Computed values

Formula & Space group & Case & Functional & Result & experimental value \\
\hline
matlockite (lead chlorofluoride) & - & - & rev-vdW-DF2 & density 7.09 g/cm³; energy above competing phases -39 meV/atom & density = 7.12 g/cm³ (matlockite, specific gravity) \\
HfMo8Ga & R-3m & compare: mixture & LDA & volume in LDA 15.30 Å³ per atom; formation energy in LDA -0.067 eV per atom & - \\
BaCd2P2 & P-3m1 & - & r²SCAN & formation energy -0.8 eV/atom & - \\
TlCuBe2Te4 & I-42m, tetragonal & - & HSE & theoretical band gap 0.6 eV & - \\
LiAcSbH & P3m1, trigonal & - & HSE & volume 21 Å³/atom & - \\
ReNi4 & I4/m, tetragonal & - & GGA-PBE & density 12.13 g/cm³; energy above competing phases -33 meV/atom; cohesive energy 5.44 eV/atom; states at Fermi level 0.61 per eV per atom & - \\
Ga2GeTe & Pmc21 & - & r2SCAN+rVV10 & volume 26 Å³/atom & - \\
SrTaN2 & R-3m, rhombohedral & - & r²SCAN & volume 13 Å³/atom & - \\